[HSE12s] Na2MoO2S2 (C2/c): Debye temperature Θ_D from the average sound velocity = 233.5 K